Calculated properties

Crystal; System; Method; Remark; Nuclear quadrupole coupling constant C_Q of ⁷¹Ga [MHz]
amorphous-phase InGaZnO4; "Ga atom (bonded to 4 O; 2.04 Å from the defect) at an O vacancy (charge 0; the missing O was bonded to 2 In, 1 Ga and 1 Zn; nearest metals In at 1.9 Å, Zn at 2.0 Å, Ga at 2.0 Å, In at 2.1 Å and Zn at 3.3 Å)"; LAK on r²SCAN geometries; "such values missed their lab check; a learned potential made the glass"; 16.3
amorphous-phase Ga2O3; "Ga atom (bonded to 4 O; to 5 O without the defect; 2.23 Å from the defect) at an O vacancy holding one H (charge +1; as H on metal; the missing O was bonded to 4 Ga; nearest metals Ga at 1.8 Å, Ga at 2.1 Å, Ga at 2.2 Å, Ga at 2.3 Å and Ga at 3.4 Å)"; LAK on r²SCAN geometries; "such values missed their lab check; a learned potential made the glass"; -16.9